compound; symmetry; case; theory; remark; result; expt.
Al4Ti2Sc; I4/mmm, No. 139; neutral vacancy on the Ti sublattice, cell size N_atoms = 28; HSE06; -; density of electronic states g(E) within roughly 0.4 eV on either side of the Fermi level 0.597 states/eV per atom; -
Se(111); Pm-3m, No. 221; slab thickness = 12.9 Å; LDA; -; surface energy γ 0.57 J/m²; Se (P3121): mean surface energy = 0.291 J/m² (sessile drop)
CaLaCuGa; F-43m; -; r²SCAN; -; "density of electronic states g(E) within roughly 0.2 eV on either side of the Fermi level 0.638 states/eV per atom; average Fermi velocity 4.562 10⁵ m/s"; -
Sc4Ge2Sb; I-42d, No. 122; -; SCAN+rVV10; -; density of electronic states g(E) within roughly 0.4 eV on either side of the Fermi level 0.720 states/eV per atom; -
AuPdCa2; -; film, in (010) orientation,, thickness ≈ 9 Å, indices referred to the ordered cell, Cu substituted for the outermost Au; HSE06; -; work function φ 2.89 eV; -
Mg3RuPd2In2Ge; Amm2; -; r²SCAN; -; "transverse elastic wave velocity in the polycrystal 2.320 km/s; Debye temperature from elastic constants 297.4 K"; -
FeIr2Co4; Amm2; -; r²SCAN; -; "density of electronic states g(E) within roughly 0.4 eV on either side of the Fermi level 0.885 states/eV per atom; spin polarisation in the vicinity of the Fermi level -39.77 %; highest spin moment of any atom 3.139 μ_B; enthalpy of mixing ΔH_mix from the I4/mmm end members Ir3Co4 and Fe3Co4 -33.73 meV atom⁻¹"; -
GaTi2C MAX phase; -; -; GGA-PBEsol; -; density of electronic states g(E) within roughly 0.4 eV on either side of the Fermi level 0.382 states/eV per atom; -
SnCu5; Cmmm, No. 65; -; r²SCAN; -; density of electronic states g(E) within roughly 0.2 eV on either side of the Fermi level 0.278 states/eV per atom; -
B2 GaCo; Pm-3m, No. 221; Sn on the Co site, 1 out of 16; r²SCAN; -; "density of electronic states g(E) within roughly 0.4 eV on either side of the Fermi level 0.416 states/eV per atom; spin polarisation in the vicinity of the Fermi level 3.36 %; total magnetic moment per cell 9.766 μ_B; highest spin moment of any atom 0.861 μ_B"; -
ordered Bi2Mo0.5W0.5O6; C2, No. 5; -; r²SCAN; doubtful; electron effective mass m* 1.53 m₀; -
NiRh3; Pm-3m, No. 221; Ag on the Ni site, 1 out of 8; r²SCAN; doubtful; total magnetic moment per cell 19.63 μ_B; -
Sn3GaPd4Y2; C222, No. 21; Pt on the Pd site (site 2 of 3), 1 out of 12; rev-vdW-DF2; -; density of electronic states g(E) within roughly 0.4 eV on either side of the Fermi level 0.522 states/eV per atom; -
In3RuY2(10-10); P63/mmc, No. 194; slab thickness = 15.0 Å; r²SCAN; -; work function φ 3.41 eV; -
AuPtW; P4/nmm, No. 129; -; GGA-PBEsol; -; lowest Γ-point phonon frequency excluding acoustic modes (imaginary reported as negative) 40.85 cm-1; -
SnNiPtSc(110); F-43m, No. 216; slab thickness = 4.5 Å; r2SCAN+rVV10; -; density of electronic states g(E) within roughly 0.2 eV on either side of the Fermi level 0.707 states/eV per atom; -